Simulation summary

| formula | symmetry | theory | result |
|---|---|---|---|
| Ag2Cd5In4Se12 | I222 | r²SCAN+rVV10 | average volume per atom 28 Å³ per atom |
| K8Hf4Te3F18 | P63/m | DFT (r2SCAN) | average volume per atom 18 Å³ per atom |
| lanthanum diselenide | P4/nmm | r²SCAN+rVV10 | net magnetization 0.0 μB/atom |
| delafossite LaCuO2 | R-3m | DFT (r2SCAN) | electronic dielectric constant 4.57; wavenumber of the softest optical phonon 115 cm⁻¹; highest optical phonon frequency for q → 0 including the nonanalytic term 700 cm⁻¹ |
| ReO2F2 | P4/mmm | r²SCAN+rVV10 | calculated energy band gap 0.0 eV |
| K2LiBAs2 | Immm | r²SCAN+rVV10 | density ρ 2.49 g cm⁻³; cohesive energy per atom 3.07 eV per atom |
| cubic KOsO3 | - | DFT (r2SCAN) | net magnetization 0.0 μB/atom |
| PtBe12 | I4/mmm | r²SCAN+rVV10 | average volume per atom 8 Å³ per atom |